Compound	System	Method	Remark	¹⁷O quadrupole coupling constant (C_Q) [MHz]
amorphous InGaZnO4 (cooled at 3 K/ps)	O atom (bonded to 1 In, 1 Ga and 1 Zn at 1.85 to 2.07 Å), defect-free, quenched sample 3	LAK on r²SCAN geometries	such values missed their lab check; a learned potential made the glass	4.84